crystal	space group	case	theory	remark	maximum zone-center phonon frequency (no LO-TO splitting) [1/cm]	experiment
C$_{10}$H$_{10}$Cl$_{4}$N$_{2}$Pt	No. 12	-	r2SCAN+D3(BJ)	without LO-TO splitting	3251	-
Pt3Ag5	P4/mmm	-	PET-MAD-S 1.6 (machine-learned potential)	without LO-TO splitting	170	-
SnNi$_{4}$S$_{4}$	No. 121	-	PET-OMat-S (machine-learned potential)	without LO-TO splitting	367	-
LiNbRuSi	No. 216	-	PET-OMat-S+D3(BJ) (machine-learned potential)	without LO-TO splitting	473	-
Rh5Pt	P-62m	-	PET-OMat-S (machine-learned potential)	without LO-TO splitting	231	-
SrPb$_{2}$Te$_{3}$	No. 164	-	PET-OMAD-S (machine-learned potential)	without LO-TO splitting	133	-
Ge	C2/m	-	Tersoff (force field)	without LO-TO splitting	339	Ge (diamond, Fd-3m): highest zone-centre phonon = 300.6 cm⁻¹ (Raman)
Ru5Mn3	I4/mmm	-	MACE-MPA-0 (machine-learned potential)	not the ground state; without LO-TO splitting	222	-
Co6PtNi	Pmm2	-	MACE-MPA-0 (machine-learned potential)	without LO-TO splitting	280	-
LaPtGa2	Cmcm	-	PET-MAD-S 1.6 (machine-learned potential)	without LO-TO splitting	200	-
AgGe$_{2}$P$_{3}$	No. 44	-	HSE	without LO-TO splitting	418	-
C$_{2}$Cl$_{16}$Si$_{6}$	No. 2	at 4.5 GPa	PET-MAD-S 1.6+D3(BJ) (machine-learned potential)	without LO-TO splitting	912	-